DFT-HSE06 predicts that the (100) PtNi₈ surface (I4/mmm) (film thickness 11.2 Å) (remark: doubtful: the cells may be in different spin or electronic states, so their differences needn't come from the stated change) has an E_vac − EF of 4.25 eV.

DFT-HSE06 gives the (101̄0) NbMoCo₄ surface (P3̄m1) (film thickness 8.1 Å) (remark: doubtful) an E_vac − EF of 4.23 eV.